At the MS-PBEl level, cobalt ditelluride (CoTe2) (C2/m, monoclinic) (remark: doubtful: it includes the strain energy of another functional's geometry) shows a ΔHf of -0.27 eV/atom. Measurements on CoTe2 (Pnnm) find a formation enthalpy of -19.5 kcal/mol, or -0.282 eV/atom (measured at 603-723 K, corrected to 298 K with estimated heat capacity change, emf cell).
At the r2SCAN level, LaGaSbBi (C222_1, orthorhombic) shows a ΔHf of -0.76 eV/atom.
According to r2SCAN, Na6H2Cl3F (Cm) has a ΔHf of -1.58 eV/atom.
According to PET-OMat-S (machine-learned potential), intermetallic RuRhCoNi2 (Cm, monoclinic) has a ΔHf of 0.08 eV/atom.
According to PBEsol, ordered Sr3.5Ca0.5NiS6 (R32, rhombohedral) has a ΔHf of -1.56 eV/atom.
At the PET-OMAD-S (machine-learned potential) level, Ca2AgAu3Ge2S8 (P2, monoclinic) shows a ΔHf of -0.66 eV/atom.
According to HSE06, ordered Mg0.5Cd0.5CuO2 (Cmmm, orthorhombic) (remark: doubtful: it includes the strain energy of another functional's geometry) has a ΔHf of -0.99 eV/atom.
At the WC level, ordered Sn0.6Ge0.4 (Cm, monoclinic) (remark: doubtful: it includes the strain energy of another functional's geometry) shows a ΔHf of 0.07 eV/atom.
At the r2SCAN level, Mg3Y3PtPd2 (P-62m) shows a ΔHf of -0.81 eV/atom.
At the SCAN+rVV10 level, intermetallic Mg6Ga5Al (Immm, orthorhombic) (remark: doubtful: it includes the strain energy of another functional's geometry) shows a ΔHf of -0.15 eV/atom.
At the LDA level, the iridium nickel selenide IrNiSe4 (C2/m, monoclinic) (remark: doubtful: it includes the strain energy of another functional's geometry) shows a ΔHf of -0.21 eV/atom.
At the PBEsol level, strontium molybdenum trioxide (SrMoO3) (Imma, orthorhombic) shows a ΔHf of -2.52 eV/atom. Experimentally, SrMoO3 (Pm-3m) has a formation enthalpy of -295.6 kcal/mol (298 K).
At the r²SCAN+SOC level, intermetallic SrRh2 (P6_3/mmc, hexagonal) (remark: doubtful: it includes the strain energy of another functional's geometry) shows a ΔHf of -0.26 eV/atom.
According to r2SCAN, Ga4BP5 (R3m, rhombohedral) has a ΔHf of -0.36 eV/atom.
According to LDA, intermetallic YRhAu2 (I4/mmm, tetragonal) has a ΔHf of -0.69 eV/atom.
At the SCAN level, NaCu4Se2S2 (P3m1, trigonal) (remark: doubtful: it includes the strain energy of another functional's geometry) shows a ΔHf of -0.41 eV/atom.